Simulation summary

Q: What does HSE give for AgTlS in P-6m2?
A: The calculated energy band gap is 0.44 eV.